DFT results

detailed balance with unit sticking on r2SCAN+rVV10//rev-vdW-DF2 run on NO on the (321) surface of molybdenum (remark: the same calculation in rev-vdW-DF2 missed its lab check on binding energies; some starts fell apart, so it may be short-lived) finished: base-10 logarithm of the desorption rate constant in s⁻¹ at 200 °C = -22.6, base-10 logarithm of the desorption rate constant in s⁻¹ at 300 °C = -15.7, base-10 logarithm of the desorption rate constant in s⁻¹ at 400 °C = -10.9
r2SCAN + transition-state theory with a kT/h prefactor run on near-interface N dangling bond back-bonded to three Ga atoms in Al2O3/Al0.25Ga0.75N(0001), 1.0 Å into the Al0.25Ga0.75N from interface 2, the N face, (000-1), of Al0.25Ga0.75N against Al2O3, total charge +1, reaction: among the atoms of N-H + H on an anion, a step that breaks N-H and O-H and forms N-H and O-H (remark: one path at one site in one model; a more direct path may be much lower; a higher saddle may be missing; not checked against measurements) finished: log10(k_forward [s⁻¹]), ZPE included, at 125 °C = -14.2, log10(k_forward [s⁻¹]), ZPE included, at 400 °C = -2.9, zero-point-corrected log10 of the reverse reaction rate in s⁻¹ at 125 °C = -14.2, zero-point-corrected log10 of the reverse reaction rate in s⁻¹ at 400 °C = -2.9
HISS run on amorphous indium zinc oxide (5:1 In:Zn) with one O replaced by F, averaged across sites, EF at the CBM, relative to half the F₂ and half the O₂ energies (remark: a learned potential made the glass; not checked against measurements; some sites trap no further electrons; some of its traps are shallow in r2SCAN, and may ionise in a larger cell) finished: E_form, charge state -1 = 0.57 eV
r2SCAN-D4//ωB97X-D3(BJ) run on gas-phase ion-pair formation e⁻ + c-C5F10 → C5F9⁺ (SMILES F[C]1C(F)(F)C(F)(F)C(F)(F)C1(F)F) + F⁻ + e⁻, parent molecule: decafluorocyclopentane (remark: not checked against measurements) finished: thermodynamic threshold energy at 0 K = 11.42 eV
RPBE on rescaled r2SCAN geometries run on cubic RuSi (ruthenium monosilicide) [Pm3̄m], freestanding (100) thin film (t = 0.73 nm), 5 atomic layers, Si-terminated on both sides, T = 300 K, transport along [010] (remark: not checked against measurements) finished: ballistic conductance per width G/W at -0.2 eV relative to the Fermi level = 7.87 G₀/nm, ballistic conductance per width G/W at -0.1 eV relative to the Fermi level = 8.55 G₀/nm, ballistic conductance per width G/W at +0.1 eV relative to the Fermi level = 7.67 G₀/nm, ballistic conductance per width G/W at +0.2 eV relative to the Fermi level = 7.29 G₀/nm
LAK on r2SCAN geometries run on amorphous phase of InGaZnO₄ (3 K/ps quench), H atom (neighbours Zn at 1.77 Å (which has 4 O), Ga at 2.09 Å (4 O); nearest O at 2.22 and 2.26 Å) with the most spin in its sphere at interstitial H (charge 0; as H on metal; nearest metals Zn at 1.8 Å, Ga at 2.1 Å, Ga at 2.4 Å, Ga at 2.6 Å and Ga at 3.3 Å) (remark: a learned potential made the glass; the structure isn't a minimum in HSE06; this form is never the stable one in HSE06) finished: local s spin magnetization inside the PAW sphere = 0.250 electrons
HSE06 on r2SCAN geometries run on S-doped SnO₂ (P42/mnm, 3.12% of O sites substituted, 1.7×10²¹ cm⁻³), periodic array of neutral dopants, at the undoped r2SCAN lattice, site symmetry m, no spin-orbit coupling (remark: not checked against measurements; another form is close in energy, and other methods may prefer it) finished: computed mean energy of the S p level in the gap (above the valence band edge) = 0.76 eV, computed bottom of the S p level in the gap (above the valence band edge) = 0.72 eV, computed top of the S p level in the gap (above the valence band edge) = 0.79 eV, occupation of the in-gap S p state = 100 %, share on S of the S p level in the gap = 51 %
rev-vdW-DF2 run on monolayer InSe supported on a monolayer of polar α-phase In₂Se₃, 1×1 overlayer on a 1×1 polar substrate strained to fit, tetrahedral side up, substrate P↑ (toward InSe) (remark: not checked against measurements) finished: valence band maximum with respect to the top-surface vacuum level = -5.285 eV, conduction band minimum relative to the top vacuum level = -4.869 eV
rev-vdW-DF2 run on Ti(C₅H₅)Cl₃ as a crystalline solid, P21/m phase, molecular solid, 2 formula units in each primitive cell (remark: this method missed its lab check on differences between like compounds; probably too high, as the crystal has no thermal expansion or disorder; a very soft mode may overstate the entropy and pressure) finished: sublimation entropy ΔS_sub at 298 K and 1 bar = 176 J/(mol K)
r2SCAN meta-GGA run on cubic RhAl (rhodium aluminide) [Pm3̄m], glide on (110) with slip vector 1/2[11̄1], ε⊥ = −3% (tension positive), energies as enthalpies at the resulting constant normal stress (remark: not checked against measurements; the energy rises all the way to the end) finished: unstable SFE with out-of-plane relaxation only = 1673 mJ/m², position of the unstable stacking fault as a fraction of the slip vector (normal relaxation only) = 1
vdW-DF2 run on HCl(ads) on clean Re(0001), coverage 0.95 per nm², reacted: split into Cl (on Re) and H (on Re), 1 Cl-H bond opened (remark: the same calculation in r2SCAN+rVV10 missed its lab check; other products may be lower) finished: adsorption energy of the reacted state relative to the gas-phase molecule (negative if exothermic) = -1.74 eV
rev-vdW-DF2//r2SCAN+rVV10 run on H-covered Si(001)-2×1, with its top two layers of Ge, reaction H* + H* → H2(g) (recombinative desorption) with one atom from each of two neighbouring top atoms that aren't dimerised (GeH-H and GeH-H), 2.36 nm² cell (remark: r2SCAN+rVV10 missed its lab check on barriers; a lower path may exist) finished: Ea = 1.81 eV, reverse activation barrier measured from the adsorbed final state = 1.98 eV
harmonic transition-state theory on rev-vdW-DF2 run on reaction Ru(Me-amd)2(CO)2* → Ru(CH3NC(CH3)NCH2)(Me-amd)(CO)2* + H* on Ru(0001) precovered with 5.0 H per nm², 1.59 nm² cell, Me-amd: N,N'-dimethylacetamidinate (remark: this method missed its lab check on clean surfaces' barriers; the search may have missed a lower arrangement of the layer; may be too fast, as any rise to the separated fragments isn't counted) finished: log10(k1/s⁻¹), forward step, T = 200 °C = 7.8, log10(k1/s⁻¹), forward step, T = 300 °C = 8.8, log10(k1/s⁻¹), forward step, T = 400 °C = 9.6, log10(reaction probability per collision from the gas) at 300 °C, site blocking by the layer ignored = 0.0
optB88-vdW//rev-vdW-DF2 run on conversion of the adsorbed acetylacetonate complex Al(acac)Cl to Al(acac)* and Cl* on NiAl(110) terminated by a mixed aluminum–nickel layer, acac: acetylacetonate (remark: this method puts whole depositions too far uphill) finished: ΔEr (each adsorbed species calculated separately) = 0.74 eV
HISS run on N on O's site in amorphous In-Ga-Zn oxide (In:Ga:Zn = 2:2:1), at an O site originally bonded to Ga at 1.84 Å, Zn at 2.02 Å, In at 2.09 Å, Fermi level at the conduction band minimum, against ½N2 and ½O2 (remark: a learned potential made the glass; not checked against measurements, and a related check on crystals missed; one site in one model) finished: E_form, charge state +1 = 6.18 eV, E_form, charge state -1 = 4.09 eV
r2SCAN+rVV10 on rescaled PBEsol geometries run on WSi₂ (tungsten disilicide), step edge parallel to [001] between (110) terraces, C11b structure, unreconstructed, one layer high, from the vicinal (210) surface with terraces 6.8 Å wide (remark: this method missed its lab check) finished: E_step per period along the step = 1153 meV, step formation energy β per unit length = 147.9 meV/Å